Relaxed structures from a DFT study of the reaction O-H* + SiH(NMe2)3 → O-SiH(NMe2)2* + HNMe2 (first ligand exchange) on hydroxylated α-Al2O3(0001), with 5.1 terminal OH and 5.1 bridging OH per nm²

They can include metastable forms and reference structures, such as a clean host or a free molecule. Learned potentials proposed many of the starting structures, and made any amorphous part.

A slab (Al56C4H40N2O98Si), relaxed in r2SCAN+rVV10 with the first 56 atoms held:
201
Lattice="12.5758 0 0 -6.2879 10.891 0 0 0 30" pbc="T T F"
H 12.078 0.426 6.001
H 7.579 1.984 6.002
H 3.086 3.545 6.004
H -1.402 5.098 6.001
H 6.686 6.653 6.001
H 2.189 8.203 6
H -2.3 9.76 6
O 7.993 1.37 6.608
O 3.509 2.935 6.608
O -0.982 4.489 6.608
O 7.103 6.042 6.608
O 2.608 7.594 6.608
O -1.886 9.149 6.608
O 6.199 10.703 6.608
H 1.772 1.181 8.071
H 9.855 2.739 8.071
H 5.36 4.297 8.069
H 0.868 5.855 8.068
H -3.622 7.409 8.068
H 4.464 8.963 8.068
H -0.028 10.52 8.068
Al 7.934 1.521 8.303
Al 3.443 3.078 8.302
Al -1.048 4.634 8.303
Al 7.036 6.189 8.303
Al 2.545 7.744 8.302
Al -1.947 9.3 8.302
Al 6.138 10.856 8.303
O 1.209 1.086 8.858
O 9.294 2.642 8.858
O 4.803 4.198 8.859
O 0.311 5.755 8.858
O -4.18 7.31 8.858
O 3.904 8.866 8.857
O -0.588 10.422 8.856
O 10.981 0.625 9.012
O 3.784 1.529 9.038
O 6.489 2.181 9.012
O -0.707 3.085 9.038
O 1.997 3.737 9.012
O 7.378 4.64 9.038
O -2.493 5.293 9.012
O 2.887 6.196 9.038
O 5.591 6.848 9.012
O -1.605 7.752 9.038
O 1.1 8.405 9.012
O 6.479 9.307 9.038
O -3.392 9.96 9.012
O 1.988 10.864 9.038
Al 5.336 1.127 9.858
Al 0.844 2.683 9.858
Al 8.929 4.239 9.858
Al 4.438 5.794 9.858
Al -0.054 7.351 9.858
Al -4.545 8.906 9.858
Al 3.54 10.462 9.858
Al 2.732 0.522 10.204
Al 10.817 2.076 10.203
Al 6.325 3.632 10.203
Al 1.835 5.188 10.204
Al -2.658 6.744 10.201
Al 5.427 8.3 10.203
Al 0.936 9.856 10.201
O 4.304 0.081 11.097
O 6.745 0.547 11.126
O 9.607 0.964 11.141
O -0.187 1.637 11.098
O 2.255 2.107 11.133
O 5.116 2.52 11.141
O 7.899 3.189 11.096
O 10.34 3.659 11.13
O 0.625 4.076 11.145
O 3.407 4.745 11.1
O 5.847 5.214 11.129
O 8.711 5.632 11.138
O -1.086 6.303 11.098
O 1.355 6.772 11.127
O 4.218 7.187 11.14
O 7 7.858 11.097
O -3.136 8.327 11.126
O -0.275 8.743 11.139
O 2.507 9.415 11.096
O 4.949 9.885 11.128
O -4.766 10.3 11.139
Al 12.561 0.007 11.954
Al 8.068 1.558 11.952
Al 3.58 3.115 11.963
Al -0.914 4.673 11.956
Al 7.172 6.226 11.953
Al 2.68 7.785 11.951
Al -1.814 9.34 11.951
Al 5.404 1.029 12.46
Al 0.915 2.591 12.466
Al 9.001 4.139 12.459
Al 4.508 5.699 12.465
Al 0.014 7.255 12.459
Al -4.478 8.811 12.46
Al 3.61 10.366 12.461
O 8.358 0.067 13.275
O 11.221 0.491 13.29
O 1.085 0.96 13.318
O 3.87 1.631 13.281
O 6.73 2.039 13.283
O 9.174 2.51 13.322
O -0.625 3.183 13.285
O 2.241 3.606 13.302
O 4.68 4.067 13.327
O 7.466 4.738 13.269
O -2.253 5.153 13.289
O 0.185 5.625 13.32
O 2.964 6.29 13.272
O 5.835 6.712 13.287
O 8.273 7.179 13.317
O -1.525 7.849 13.273
O 1.337 8.266 13.286
O 3.779 8.735 13.313
O 6.559 9.404 13.274
O -3.153 9.822 13.28
O -0.711 10.289 13.317
Al 2.658 0.517 14.219
Al 10.742 2.07 14.227
Al 6.258 3.621 14.211
Al 1.755 5.188 14.218
Al -2.733 6.74 14.21
Al 5.351 8.293 14.222
Al 0.858 9.846 14.218
Al 8.14 1.454 14.549
Al 2.748 7.687 14.545
Al -1.752 9.241 14.548
Al 3.657 3.029 14.574
Al -0.847 4.578 14.558
Al 7.246 6.133 14.551
Al -6.236 10.803 14.551
O 6.986 0.408 15.406
O 9.689 1.055 15.384
O 2.496 1.973 15.407
O 5.209 2.602 15.394
O -2 3.53 15.425
O 0.708 4.178 15.382
O 6.101 5.064 15.386
O 8.801 5.723 15.377
O 1.596 6.636 15.404
O 4.291 7.277 15.356
O -2.906 8.19 15.405
O -0.201 8.84 15.379
O 5.189 9.748 15.4
O -4.689 10.395 15.364
O 7.769 3.047 15.537
O -2.128 10.831 15.538
O -0.308 1.509 15.578
O 3.322 4.621 15.633
O -1.209 6.18 15.558
O 6.876 7.709 15.59
O 2.38 9.281 15.556
Al 5.526 1.04 16.11
Al 1.056 2.634 16.122
Al 9.109 4.166 16.105
Al 4.694 5.766 16.137
Al 0.151 7.296 16.113
Al -4.353 8.858 16.12
Al 3.745 10.395 16.118
H 7.202 2.96 16.32
H -1.794 6.109 16.328
H -2.655 10.721 16.348
H 11.703 1.407 16.363
H 2.736 4.5 16.399
H 6.338 7.562 16.393
H 1.837 9.175 16.355
O 5.381 1.051 17.807
O 1.062 2.832 17.814
O 8.912 4.186 17.795
O 4.952 6.099 17.786
O 0.102 7.433 17.812
O -4.387 9.107 17.805
O 3.679 10.492 17.816
H 5.669 5.677 18.292
H 5.777 0.385 18.368
H 1.474 2.208 18.412
H 0.537 6.813 18.396
H -4.058 8.458 18.427
H 4.134 9.877 18.391
H 8.766 6.571 18.626
H 6.803 2.984 18.691
Si 8.609 5.152 19.057
H 5.28 3.667 19.259
C 6.349 3.581 19.479
N 6.973 4.896 19.552
H -1.556 6.437 19.635
H -0.807 4.854 19.931
C -1.558 5.57 20.3
H 6.449 3.022 20.42
N 9.691 4.987 20.366
H 5.403 5.817 20.604
C 6.487 5.684 20.679
H 6.949 6.673 20.675
H 10.286 3.039 20.974
H 8.594 3.457 21.288
C 9.61 3.855 21.268
H -1.239 5.908 21.293
H 6.711 5.207 21.643
H 9.874 4.157 22.288
